Calculations on H2 adsorbed on methylated amorphous SiO2 (a model of SiOCH), with 2.8 Si-CH3 and 1.4 OH per nm², carrying the product of O-H* + RuCp2 → O-Ru(C5H5)* + CpH (1.45 nm² cell) with transition-state theory on rev-vdW-DF2//r²SCAN+rVV10 (remark: not checked against measurements; one patch of a glass that a learned potential made; the slab may have a lower form) yield a Arrhenius activation energy of molecular desorption (250 °C) of 0.29 eV, a log10 of the rate constant of molecular desorption in s⁻¹ (150 °C) of 11.8, a log10 of the rate constant of molecular desorption in s⁻¹ (250 °C) of 12.5 and a log10 of the rate constant of molecular desorption in s⁻¹ (350 °C) of 12.9.